First-principles data

formula; symmetry; case; method; remark; result
TiAlN2; I41/amd; chlorine trapped by the nitrogen vacancy, Cl next to 3 Al, 3 Ti and 2 N, vacancy formation included, Cl from Cl2 gas, removed N referenced to the pure element; r2SCAN+rVV10 on rescaled r2SCAN geometries; not checked against measurements; "solution energy E_sol excluding zero-point energy 5.23 eV; solution energy including r2SCAN zero-point energy 5.28 eV"
SiH3SiH2SiH2 on CH3O-covered, Si-terminated TaSi2(10-12) (CH3O coverage 7.9 nm⁻²); -; slab area 1.53 × 10⁻¹⁴ cm² per cell; RPBE//rev-vdW-DF2; "the same calculation in rev-vdW-DF2 missed its lab check on clean surfaces; the surface itself rearranges; the layer rearranges into a lower form than its reference; an adsorbed state may be short-lived; the layer has a lower arrangement that the search missed; the search may have missed a lower arrangement of the layer; may include a further rebuilding of the surface"; change in adsorption energy relative to the clean surface (positive = weaker binding) 1.50 eV
o-hafnium dioxide; Pca21; magnesium–fluorine defect pair (Mg_Hf–F_O), charge 0, spin 1/2, on the O site with 3 Hf at a mean 2.10 Å, about C1 symmetry, nucleus: F with 2 Hf at 2.10 to 2.22 Å and 1 Mg at 2.33 Å, part of the defect, 3.06 Å from the atom with the most spin; HSE06; "this charge is never the stable one; the electron may be partly the host's own"; "∫(ρ↑ − ρ↓) dV over the atom's Voronoi cell 0.001 electrons; local p-channel spin population (PAW-sphere projection) 0.001 electrons"
initially unpassivated 4H-SiC(11-20) with 3.7 nm⁻² adsorbed F; -; reaction F(g) → F(surface), periodic surface cell, 1.07 nm² in area; r2SCAN+rVV10; this method missed its lab check on metals; cumulative average reaction energy up to this coverage, starting from zero -5.63 eV
gaseous Nb(NtBu)H3; -; name: (tert-butylimido)trihydridoniobium; binary-encounter-Bethe (BEB) theory on G0W0 levels//ωB97X-D3(BJ); not checked against measurements; "Maxwellian electron-impact ionization rate coefficient at Te = 2 eV 5.2e-16 m³/s; Maxwellian electron-impact ionization rate coefficient at Te = 3 eV 4.4e-15 m³/s; Maxwellian electron-impact ionization rate coefficient at Te = 5 eV 2.9e-14 m³/s; Maxwellian electron-impact ionization rate coefficient at Te = 10 eV 1.5e-13 m³/s"
anatase titania; -; manganese on the titanium site (Mn_Ti), N↑ − N↓ equivalent to 4 μB at q = -1 and 5 μB at q = -2; r2SCAN; "one charge would lose its carrier to a band; from an extrapolated curve; such values missed their lab check"; "ΔE_rel at q = -2, initial geometry q = -1 0.81 eV; electron–phonon coupling strength (Huang–Rhys factor) in charge state -2, from the geometry of charge state -1 21"
Ge monovacancy near the interface between SiO2 and Ge(001); -; at a depth of 7.7 Å in the Ge from interface 1, site bound to 4 Ge, Fermi energy at the Ge valence band edge, Ge as reference state; HISS; "one site in one model; not checked against measurements"; ΔHf (q = -4) 6.48 eV
copper dialuminide; I4/mcm; Cl at a vacancy of Al near Al on Cu's site; RPBE; not checked against measurements; formation energy relative to that of off-center Cl on Cu's site -0.73 eV
[Ge(C6H4O2)2(OH)(H2O)]⁻ dissolved in water; -; "octahedral, singlet, ligand bound by 4 phenolic O; ligand, in any protonation state: catecholate"; B3LYP-D4/C-PCM with no outer waters; -; "O–H bond length of the H with the most positive partial charge 0.972 Å; zero-point vibrational energy 560.2 kJ/mol; Ge coordination number 6"
a-In-Ga-Sn-O (In:Ga:Sn = 4:1:1) containing an H_i defect; -; site average, O bonded to 3×In + 1×Ga; r2SCAN; "a learned potential made the glass; not checked against measurements"; energy relative to the average O site, charge +1 0.16 eV
initially bare Cu(110), then modified (added Cl: 11.2 per nm²); -; recoil ejection of Cu from the surface, kick along the outward normal to the Cu atom, which has 3 Cu-Cu and 3 Cu-Cl bonds to the surface and lies 0.84 Å below the highest atom, 0.72 nm² cell at 0 K, one trajectory after a recoil of 4.862 eV, the departing fragment being the kicked atoms with any ligands that hung on them, less any that have broken away; r2SCAN molecular dynamics; -; "maximum backward pull on the departing fragment 2.19 eV/Å; Δz at F_max for the departing fragment 2.67 Å"
a-Ga-Zn-O (cation ratio Ga:Zn = 1:1); -; "O atom (bonded to 2 Ga and 1 Zn; 3.56 Å from the defect) at an O vacancy (charge +2; the missing O was bonded to 4 Zn; nearest metals Zn at 2.3 Å, Zn at 2.5 Å, Zn at 2.7 Å, Zn at 2.7 Å and Ga at 3.3 Å)"; r2SCAN; "such values missed their lab check; a learned potential made the glass"; "C_Q(¹⁷O) 5.58 MHz; electric field gradient asymmetry parameter 0.20"
SiCl3N(C(CH3)(NCH(CH3)2))(CH(CH3)2) adsorbed on Ni/Si-terminated NiSi(010) (axes b < a < c); -; -; detailed balance with unit sticking on rev-vdW-DF2; "this method missed its lab check on binding energies; a lower, chelated state may have been missed"; "log10 k_des (s⁻¹) at 200 °C 6.2; log10 k_des (s⁻¹) at 300 °C 8.6; log10 k_des (s⁻¹) at 400 °C 10.2"
Ag at the Σ9 (221)[1-10] symmetric tilt grain boundary in fcc Rh; -; substitutional solute on the Rh site, 2.31 atoms nm⁻²; PBEsol + Landauer transport; "the same calculation in r2SCAN missed its lab check on pure metals' clean boundaries; may not be converged"; "solute contribution to the specific grain boundary resistance 0.048 fΩ m²; RA 0.455 fΩ m²; average probability of electron reflection 50.5 %; Landauer–Büttiker conductance per unit area 1.110 ×10¹⁵ S/m²"
loss of one F atom from adsorbed SiH2F2 to the Si/Ti-terminated Ti5Si3(0001) surface, leaving SiH2F* and F*; -; -; harmonic transition-state theory on rev-vdW-DF2; "this method missed its lab check on barriers; the program warned about an electronic state; the barrier may be too low, as DFT didn't follow the whole path"; "log10 of the forward rate constant in s⁻¹ at 200 °C 10.5; log10 of the forward rate constant in s⁻¹ at 300 °C 11.0; log10 of the forward rate constant in s⁻¹ at 400 °C 11.3; log10 of the reverse rate coefficient in s⁻¹ per surface site at 300 °C, for unit coverages of the reacting species 1.6; log10 of the reactive sticking probability at 300 °C 0.0"
gaseous SiH3SiH; -; name: silylsilylene; binary-encounter-Bethe (BEB) theory on G0W0 levels//ωB97X-D3(BJ); this method missed its lab check; peak electron-impact total ionization cross section (TICS) 9.55 Å²
beta-gallia; C2/m; titanium–germanium defect pair (Ti_Ga–Ge_Ga), charge +1, spin 1/2, on the Ga site with 4 O at a mean 1.84 Å and the Ga site with 6 O at a mean 2.00 Å, about C1 symmetry, nucleus: Ga with 4 O at 1.82 to 1.88 Å, 3.32 Å from the atom with the most spin; DD-PBE0 on HSE06 geometries; "rough, as it's sensitive to the k-mesh; the isotropic part lacks core polarization"; "Fermi contact term for ⁶⁹Ga 43.2 MHz; axial hyperfine coupling constant b of ⁶⁹Ga (with A∥ = a + 2b) 1.33 MHz"
diamond (carbon); -; gold substitutional (Au_C), charge -1, spin 1, about C3v symmetry, nucleus: Au with 6 C at 1.89 to 2.54 Å, part of the defect and with the most spin; DD-PBE0 on HSE06 geometries; "transition-metal guests' couplings missed their lab check; the orbital term is left out, and may be large"; "¹⁹⁷Au Fermi contact term a_iso -57.3 MHz; b(¹⁹⁷Au) (A∥ = A_iso + 2b) -18.5 MHz"
c-indium sesquioxide; -; silicon in an interstitial position (Si_i), defect charge +4, concentration 1e20 cm⁻³, carrier-phonon scattering not included; HSE06 (partly with r2SCAN force constants) + T-matrix and Boltzmann transport; "the same calculation in r2SCAN missed its lab check on dopants that give free carriers; the defect's scattering is probably a little low"; "relative decrease in lattice thermal conductivity κL at 300 K 36 %; increase in inverse thermal conductivity at 300 K 45 m K/kW"
InP; F-43m; recoiling P atom, bonded to 4 In, 144-atom cell at 0 K, kicked along [-0.2 -1 -0.57], 29° from pointing at a bonded neighbour, on a line that passes 1.2 Å from the In atom 2.2 Å ahead, one trajectory after a recoil of 14.3 eV; r2SCAN molecular dynamics; -; "potential energy increase ΔU with respect to the ideal lattice after 39.53 fs 6.42 eV; potential energy increase ΔU with respect to the ideal lattice after 59.51 fs 8.44 eV; potential energy increase ΔU with respect to the ideal lattice after 85.85 fs 9.53 eV; potential energy increase ΔU with respect to the ideal lattice after 132.33 fs 9.70 eV; potential energy increase ΔU with respect to the ideal lattice after 192.92 fs 12.18 eV; potential energy increase ΔU with respect to the ideal lattice after 292.05 fs 9.16 eV"
the aqueous oxidation of the Cd-Te bond of Cd(OH)(H2O)2-TeH (a cluster model of CdTe) by Br2; -; 3 further explicit waters, etchant at 1 mol/L, multistep oxidation; r2SCAN-D4/SMD//B3LYP-D4; "this method missed its lab check; in ωB97M-V/SMD it lies below a neighboring minimum, so is no barrier from that side; the vibrations don't confirm a saddle; a structure keeps a stray imaginary mode; includes the metal's uptake of water; the metal may hold too few waters"; Gibbs energy of the fourth transition state relative to the separated reactants (Cd-Br forms and Cd-Te breaks, 25 °C) -168.3 kJ/mol
C on Si's site near the interface of nitrided SiO2 on the polar faces of 4H-SiC; -; 1.9 Å inside amorphous SiO2 from interface 2 between nitrided SiO2 and the (000-1) C face of 4H-SiC, 4-fold O-coordinated site; HSE06; "one site in one model; its rebonding leaves an atom further out short of a bond; involves a charge that breaks a bond of the interface's own"; "M_tot (spin) for charge state -2 0.00 Bohr magnetons; shortest bond length of the C atom, to O, charge state -2 1.209 Å; IAO-based partial atomic charge on C at total charge -2 0.75 e"
elemental silver; Fm-3m; rhodium diffusion by exchange with a vacancy, substitutional on the Ag site, paired with V_Ag; RPBE on r2SCAN geometries; not checked against measurements; "Em (3D) 1.20 eV; highest transition-state energy among the impurity hops, referenced to the ground-state impurity–vacancy complex 1.20 eV; solute–vacancy binding enthalpy at 0 K (positive when the pair is bound) -0.01 eV"
a-In-Ga-O (cation ratio In:Ga = 1:5); -; "O atom (bonded to 1 In and 2 Ga; 3.67 Å from the defect) at interstitial H (charge -1; as a hydroxyl; nearest metals Ga at 2.5 Å, Ga at 2.5 Å, Ga at 2.6 Å, Ga at 2.6 Å and Ga at 3.0 Å)"; LAK on r2SCAN geometries; "such values missed their lab check; a learned potential made the glass; metals trap two of the electrons, and in HSE06 such forms are almost never as stable as charge +1"; C_Q(¹⁷O) 4.50 MHz
unsupported (100) nanosheet comprising 6 cationic layers of antipolar Pbca-ZrO2; -; planes indexed in a 10.1 × 5.3 × 5.1 Å lattice, strained by +1.5% along both in-plane axes, bare surfaces; r2SCAN+rVV10; "not checked against measurements; it may have no barrier to the lower form; only metastable"; "E_surf (mean of both faces, relative to the equally strained crystal) 2.02 J/m²; E_rel (ref. bulk m-phase, P21/c, at zero strain) 619.6 meV per cation; E − E_min (E_min: lowest energy found for this film) 35 meV per cation; magnitude of the vacuum-level step across the film 0.00 eV"
elementary reaction cyclo[CH2CH2CH2CHCH]_ads → cyclo[CH2CH2CHCHCH]_ads + H_ads over Si-terminated ZrSi2(021) (axis setting c < a < b); -; -; rev-vdW-DF2; not checked against measurements; ΔE_rxn (species adsorbed separately) 0.05 eV
isolated Ni adatom on Au(111); -; -; transition-state theory on PBEsol with r2SCAN+rVV10's prefactor; "the same calculation in r2SCAN+rVV10 missed its lab check on barriers; the prefactor is assumed, and may be tenfold off"; "rate per path of the adatom exchange mechanism with a surface-layer atom at 25 °C 0.00068 s⁻¹; rate per path of the adatom exchange mechanism with a surface-layer atom at 100 °C 0.96 s⁻¹; rate per path of the adatom exchange mechanism with a surface-layer atom at 250 °C 3700 s⁻¹; rate per path of the adatom exchange mechanism with a surface-layer atom at 400 °C 360000 s⁻¹"
the gas-phase insertion SiBr4 + SiHCl → SiHBrClSiBr3; -; -; r2SCAN-D4//ωB97X-D3(BJ); -; heat of reaction ΔH at 298 K -220.9 kJ/mol
gallium(III) arsenide; -; tantalum in an interstitial position (Ta_i), N↑ − N↓ equivalent to 2 μB at q = +1 and 1 μB at q = 0; r2SCAN; "the carrier changes its orbital on the way; one charge would lose its carrier to a band; such barriers missed their lab check, and real ones can be far lower"; "ΔEb for electron capture, q = +1 (classical, from potential energy curves along the configuration coordinate) 0.09 eV; Marcus barrier for conduction-band electron capture by the +1 charge state 0.08 eV; Marcus barrier for hole capture in charge state 0 0.98 eV"
adsorbate-free Ru(0001); -; Hf atom (bonded to 4 O, and to Ru of the surface) of intact adsorbed Hf(OtBu)4, at a coverage of 0.63/nm²; PBEsol ΔSCF on r2SCAN+rVV10 geometries; "not checked against measurements; less sure for a transition metal in a compound"; core-level Hf 4f7/2 binding-energy shift (relative to Hf bonded to 4 O in gaseous Hf(OtBu)4, after adding the adsorbate-free surface's work function) -0.48 eV
molybdenum mononitride; Pnma; chlorine trapped by the molybdenum vacancy, Cl with 5 Mo and 6 N neighbors, host N shifted to off-lattice positions; r2SCAN; "not checked against measurements; the small cell strains the interstitial, raising its energy"; "interstitial Cl–vacancy binding energy without zero-point correction (positive = attractive) 2.12 eV; ZPE-corrected binding energy of interstitial chlorine to the vacancy (positive for attraction) 2.13 eV"
α-aluminium oxide; -; rhodium in an interstitial position (Rh_i), +1 charge state, S = 1, near-S6 symmetry; DD-PBE0 on HSE06 geometries; -; "sum of Al atomic spin populations -0.03 electrons; sum of O atomic spin populations 0.49 electrons; sum of Rh atomic spin populations 1.54 electrons"